First-principles data

## ZnMg2P2 [#156]
r2SCAN with spin–orbit coupling results
relaxation-time-normalized electrical conductivity of the undoped crystal parallel to the a axis at 900 K: 0.0030 ×10¹⁸ per Ω m s
undoped electrical conductivity over relaxation time along the c axis at 900 K: 0.0029 ×10¹⁸ per Ω m s